{"formula": "Cu1 Ir1 Ni1 S4", "sg": "Imma, #74", "case": "neutral vacant copper site (Va_{Cu}), 28 atoms per supercell, pure elements as reference", "xc": "r²SCAN", "remark": "doubtful: it includes the strain energy of another functional's geometry", "defect formation energy [eV]": 1.2}
{"formula": "Pb3 Se1 Te2 (0 0 1) surface", "sg": "P4/nmm, #129", "case": "18.8 Å thick", "xc": "HSE06", "electron affinity [eV]": 3.6}
{"formula": "La6 Rh1 Sn2 (101̄0) surface", "sg": "P6̄2m, #189", "case": "7.3 Å thick", "xc": "HSE06", "calculated band gap [eV]": 0.0}
{"formula": "Fe1 Nb5 (1 0 0) surface", "sg": "Cmmm, #65", "case": "9.1 Å thick", "xc": "MS-B86bl", "calculated band gap [eV]": 0.0}
{"formula": "Ti3Al", "sg": "Pmmn", "case": "(001) surface, 10.1 Å film", "xc": "r²SCAN", "density of states within about 0.2 eV of the Fermi level [states/eV per atom]": 1.103}
{"formula": "Al2 Cs2 O9 P2", "sg": "P1̄, #2", "case": "neutral vacant phosphorus site (Va_{P}), simulation box of 45 atoms", "xc": "HISS", "remark": "doubtful", "calculated widest gap near the Fermi level [eV]": 3.565}
{"formula": "Ag2 Au1 Mg3", "case": "film, in (101) orientation,, thickness ≈ 9 Å, indexed as {310} in the underlying cubic cell, Cd substituted for the outermost Ag", "xc": "optB88-vdW", "density of states within about 0.2 eV of the Fermi level [states/eV per atom]": 0.388}
{"formula": "Co4N", "sg": "Pm-3m", "case": "Mg substituting for Co (12-fold site), 6.25% Mg", "xc": "PBEsol", "density of states within about 0.4 eV of the Fermi level [states/eV per atom]": 1.088, "spin polarisation near the Fermi level [%]": -59.95, "net spin moment of the cell [μB]": 21.62, "largest spin moment on one atom [μB]": 1.978}